With r2SCAN meta-GGA, we obtain for the (110) surface of ZnSO4 in Cmcm (ending in O over S and 2 O) an E_surf of 0.7 J/m2.